At the r2SCAN+rVV10 level, NiPdSi (P-62m) (remark: doubtful: the cell and its end members may not have kept one structure) shows an energy of mixing from Pd2Si and Ni2Si in the P-62m structure of 125.4 meV/atom.